| Compound | Case | Method | Remark | Lower limit of log10 of the uptake rate on Cu(111) over that on ZrO2 (150 °C) | Upper limit of log10 of the uptake rate on Cu(111) over that on ZrO2 (150 °C) |
|---|---|---|---|---|---|
| pristine Cu(111) against hydroxylated m-ZrO2(-111) carrying 4.5 μ-OH per nm² | initial uptake of HfCl4 after the inhibitor (dimethylamino)trimethylsilane (100 Pa; a full layer wherever it stays), gas-phase precursor at a pressure of 10 Pa | transition-state theory on rev-vdW-DF2//r2SCAN+rVV10 (no better than guessing on published processes) | this method missed its lab check on sticking probabilities; first steps on ideal surfaces, not a film's selectivity; the limits are for a further step that takes 1 s or no time; this approach missed its lab check on selectivity | 5.0 | 13.8 |